{"compound": "MoWTe₄", "space_group": "C2/m", "system": "nanosheet, 1-layer slab", "method": "rev-vdW-DF2", "conduction band minimum below the vacuum level [eV]": 3.94}
{"compound": "Al₂Ga₃InN₆", "space_group": "P3m1", "system": "v_Ga⁰ center (site 2 of 3), 36-atom supercell", "method": "PBE+D3(BJ)", "calculated maximum gap around the Fermi energy [eV]": 0.566, "calculated HOMO-LUMO gap [eV]": 0.028}
{"compound": "Cu₃Co", "space_group": "Pmmm", "system": "(110) surface plane, 6.1 Å thick", "method": "DFT (PBEsol)", "calculated VBM–CBM gap [eV]": 0.00}
{"compound": "Mo₂Nb", "space_group": "P-3m1", "system": "(10-10) surface plane, 15.5 Å thick", "method": "r2SCAN meta-GGA", "mean nearest-neighbour (NN) spacing [Å]": 2.663, "film thickness (nucleus to nucleus) [Å]": 13.92, "shortest interatomic distance [Å]": 2.521}
{"compound": "zirconium germanate (ZrGeO₄)", "space_group": "I-4m2", "system": "(100) surface plane, 3.9 Å thick", "method": "HSE06@PBE", "ionization potential [eV]": 8.99}
{"compound": "Zn4Te2SSe", "space_group": "Amm2", "method": "r2SCAN meta-GGA", "remark": "doubtful: it includes the strain energy of another functional's geometry", "heat of formation [eV per atom]": -0.70}
{"compound": "B2 RuAl", "space_group": "Pm-3m", "system": "(110) surface, 8.4 Å film", "method": "r2SCAN meta-GGA", "electron work function [eV]": 4.77}
{"compound": "Al₅P₂As₂Sb", "space_group": "Imm2", "system": "(010) surface plane, 4.0 Å thick", "method": "r2SCAN meta-GGA", "ionization potential [eV]": 5.12}